r2SCAN on HSE06 geometries run on monoclinic HfO2 [P21/c], Y on Hf's site next to interstitial Cu, charge -1, spin 1/2, about C1 symmetry, nucleus: Hf with 7 O at 2.04 to 2.26 Å, 4.28 Å from the atom with the most spin (remark: hardly checked against measurements for such a metal; this charge is never the stable one; the orbital term is left out, and may be large; the isotropic part lacks core polarization) finished: Hf-177 isotropic HFCC = 39.7 MHz, dipolar ¹⁷⁷Hf hyperfine coupling constant T (A∥ = a_iso + 2T) = 1.14 MHz
DD-PBE0 on HSE06 geometries run on wurtzite AlN [P63mc], C on N's site next to Hf on Al's site, charge -1, spin 1/2, about Cs symmetry, nucleus: Hf with 1 C at 2.05 Å and 3 N at 2.06 to 2.14 Å, part of the defect and with the most spin (remark: hardly checked against measurements for such a metal; the orbital term is left out, and may be large; the isotropic part lacks core polarization) finished: Hf-177 isotropic HFCC = 88.4 MHz, dipolar ¹⁷⁷Hf hyperfine coupling constant T (A∥ = a_iso + 2T) = 23.6 MHz
DFT-HSE06 run on hafnium zirconate (HfZrO4) [No. 7], (V_O–Ta_Hf) defect complex, polar orthorhombic phase, Hf and Zr in alternate (001) planes, charge -2, spin 1/2, on the O site with 1 Hf and 2 Zr at a mean 2.11 Å, about C1 symmetry, nucleus: Hf with 7 O at 2.05 to 2.27 Å, 3.45 Å from the atom with the most spin (remark: hardly checked against measurements for such a metal; the isotropic part lacks core polarization) finished: Hf-177 isotropic HFCC = 6.63 MHz, dipolar ¹⁷⁷Hf hyperfine coupling constant T (A∥ = a_iso + 2T) = 0.18 MHz
DD-PBE0 on HSE06 geometries run on zircon-type hafnium(IV) silicate, (Y_Hf–Al_Si) defect complex, charge -1, spin 1/2, about Cs symmetry, nucleus: Hf with 8 O at 2.09 to 2.26 Å, 2.26 Å from the atom with the most spin (remark: the isotropic part lacks core polarization) finished: Hf-177 isotropic HFCC = -13.4 MHz, dipolar ¹⁷⁷Hf hyperfine coupling constant T (A∥ = a_iso + 2T) = -0.59 MHz